## Li3H3O2 [I4/mmm]
rev-vdW-DF2 results
calculated min. direct gap: 3.38 eV

## InTl2NaF6 [Fm-3m]
HSE06, of the electrons alone, at long wavelengths results
birefringence: 0.000
refractive index n: 1.620

## AlPd2Ti2 [I4/mmm]
PBEsol with the coupling to phonons results
Sommerfeld coefficient: 10.20 mJ/(mol K²)

## VNi2Tl2S4 [C222]
PBEsol results
remark: the magnetic order is undecided
maximum on-site magnetic moment: 0.24 μ_B
spontaneous magnetization: 0.05 T
magnitude of the spin polarization at the Fermi level: 49 %
energy by which FM order is favored over the best competing order: 0.0 meV per magnetic atom

## delta-HgTi3
r2SCAN results
total magnetic moment per atom: 1.0 Bohr magnetons per atom

## Cu2SiTe3 [Imm2]
r2SCAN results
heat of formation: -0.1 eV/atom

## VHfP [I4/mmm]
PBEsol results
heat of formation: -1.1 eV/atom

## Ca2MgTeO6 [R-3]
r2SCAN results
remark: without LO-TO splitting
highest-frequency Γ mode without LO–TO splitting: 766 cm⁻¹

## Mg2Ti3O8 [C2/m]
r2SCAN results
V/N: 11 Å³ per atom

## Pd3NaH2 [P4/mmm]
r2SCAN results
calculated bandgap energy: 0.0 eV

## HgLi4P2 [Immm]
r2SCAN+rVV10 results
total magnetic moment per atom: 0.0 Bohr magnetons per atom

## Ti3O5 [C2/m]
r2SCAN results
rms Fermi velocity: 2.63 10⁵ m/s

## wurtzite-stannite ZnCu2SiS4
r2SCAN results
ρ_calc: 4.04 g cm⁻³
signed distance to the hull of all other phases (positive above): -15 meV atom⁻¹
atomisation energy per atom: 3.90 eV/atom
measured: density = 3.94 g/cm³ (orthorhombic wurtz-stannite, observed)

## ZnBeHf2B [Amm2]
r2SCAN results
heat of formation: -0.5 eV/atom

## PdZr2Se2S4 [P-3m1], temperature: 300
r2SCAN+rVV10 results
highest directional κL at 300 K (r2SCAN+vdW): 21.4 W/m·K
ratio of the largest to the smallest principal lattice thermal conductivity at 300 K in r2SCAN with van der Waals interactions: 25.9
isotopically pure average lattice thermal conductivity at 300 K (r2SCAN, BTE): 15.31 W/m·K
mean relative phonon linewidth at 300 K (dispersion-corrected r2SCAN): 2.6 %
proportion of heat-carrying phonon scattering due to four-phonon interactions in an r2SCAN BTE calculation at 300 K: 7 %
phonon mean free path at 50% cumulative lattice thermal conductivity at 300 K (BTE, r2SCAN): 70.6 nm

## InGaTe2 [R3m]
HSE06+D3 results
calculated bandgap energy: 0.7 eV